ωB97X-D3(BJ) predicts that the gas-phase ligand exchange Mo((CH3)3CN)2Cl2 + BH3 → MoH((CH3)3CN)2Cl + BH2Cl has a length of the newly formed Mo–H bond in the first product of 1.70 Å, a first-product Mayer bond order for the newly created Mo–H bond of 0.88 and a Hirshfeld charge of Mo in the first product of 0.64 e.
r2SCAN molecular dynamics predicts that a PKA on the S sublattice of MoS2 (2H phase, Mo coordination 3, 150 atoms, 0 K, r2SCAN+rVV10 a and c, Miller-Bravais recoil direction [-0.18 -0.82 1 0.12], 50° from the nearest bond, impact parameter 0.8 Å relative to the Mo atom 3.9 Å ahead, one trajectory, recoil energy 24.8 eV) has a distance between the recoiling atom and its original site 38.94 fs into the recoil of 2.88 Å, a distance between the recoiling atom and its original site 59.2 fs into the recoil of 3.42 Å, a distance between the recoiling atom and its original site 89.38 fs into the recoil of 3.80 Å, a distance between the recoiling atom and its original site 132.53 fs into the recoil of 3.86 Å, a distance between the recoiling atom and its original site 197.31 fs into the recoil of 4.24 Å and a distance between the recoiling atom and its original site 299.04 fs into the recoil of 5.22 Å.
r2SCAN+rVV10 gives Al-doped antipolar orthorhombic Pbca ZrO2 with 12.5% Al on the cation sites and 3.12% charge-compensating O vacancies on the O sites (Zr28Al4O62 SQS supercell, one configuration, matched to the polar phase's (111) plane at +2% biaxial strain, own lowest-energy orientation) (remark: not checked against measurements; the antipolar phase is strongly distorted) a theoretical band gap Eg (counting any defect levels) of 4.1 eV.
r2SCAN+rVV10//rev-vdW-DF2 predicts that the reaction Cu(iPr-amd)* → Cu* + iPr-amd* on Al/Cu-terminated η2-CuAl(001) (axes b < c < a) (iPr-amd: N,N'-diisopropylacetamidinate) (remark: the same calculation in rev-vdW-DF2 missed its lab check) has an Ea from the adsorbed reactant of 1.06 eV and a transition-state level on the energy profile, with the gas-phase reactant as zero of -3.69 eV.